HfCoIn5 [#123]; r2SCAN; ε′(633 nm) 7.5; imaginary dielectric function ε_2(633 nm) 22